First-principles data

## FeNi6Pd (space group No. 187)
r2SCAN results
Drude plasma energy ħΩ_p: 5.79 eV
Fermi velocity vF (rms): 3.38 ×10⁵ m/s
resistivity–mean free path product (ρλ): 7.25 ×10⁻¹⁶ Ω m²
min. plasma freq.: 5.65 eV
maximum plasma frequency: 6.07 eV
ρ × λ (best axis): 5.39 ×10⁻¹⁶ Ω m²

## Ca4Pt3Ag (space group No. 166)
r2SCAN results
Drude plasma energy ħΩ_p: 4.49 eV
Fermi velocity vF (rms): 8.90 ×10⁵ m/s
resistivity–mean free path product (ρλ): 22.3 ×10⁻¹⁶ Ω m²

## SrZn2Al4 (space group No. 65)
r2SCAN results
Drude plasma energy ħΩ_p: 6.15 eV
Fermi velocity vF (rms): 9.62 ×10⁵ m/s
resistivity–mean free path product (ρλ): 13.5 ×10⁻¹⁶ Ω m²
min. plasma freq.: 4.05 eV
maximum plasma frequency: 7.14 eV
ρ × λ (best axis): 9.85 ×10⁻¹⁶ Ω m²

## La5RuSi2 (space group No. 55)
r2SCAN results
Drude plasma energy ħΩ_p: 2.15 eV
Fermi velocity vF (rms): 2.38 ×10⁵ m/s
resistivity–mean free path product (ρλ): 27.5 ×10⁻¹⁶ Ω m²
min. plasma freq.: 1.99 eV
maximum plasma frequency: 2.40 eV
ρ × λ (best axis): 22.1 ×10⁻¹⁶ Ω m²